DFT results

Formula; Symmetry; Case; Method; Remark; Result
diamond-cubic carbon; -; diffusion of interstitial manganese, 1+ charge state; r2SCAN meta-GGA; -; Em (3D) 2.13 eV
bulk 2H-tungsten disulfide; -; diffusion of interstitial lithium, 1+ charge state; RPA+ on r²SCAN's orbitals; this method missed its lab check; diffusion barrier in the (0 0 1) plane 0.58 eV
NiWO4; P2/c; Ni migration by the vacancy mechanism, charge: 2, path: the easiest; HSE06 on a learned potential's paths; -; barrier height for migration 1.72 eV
D022 tantalum trialuminide; -; aluminum vacancy (V_Al) diffusion, path: the easiest; r²SCAN on a learned potential's paths; -; barrier height for migration 1.19 eV
rutile titanium dioxide; -; diffusion of interstitial silicon, 4+ charge state; HSE06 hybrid DFT; -; barrier to migration in the [0 0 1] direction 0.25 eV
magnesium oxide (MgO); -; magnesium-vacancy-assisted migration of magnesium-site lithium, 3- charge state; HSE06 hybrid DFT; "The guest and the vacancy have formal charges of one sign, so they may repel, and be kept together only by the definition; this method missed its lab check"; Em (3D) 1.38 eV
zinc telluride (ZnTe); -; diffusion of interstitial sulfur, 2- charge state; RPA+ on HSE06's orbitals; this method missed its lab check; Em (3D) 0.95 eV
Ga2O3; C2/m; He migration by the interstitial mechanism, β-phase, charge 0; HSE06 hybrid DFT; -; barrier to migration in the [0 1 0] direction 0.57 eV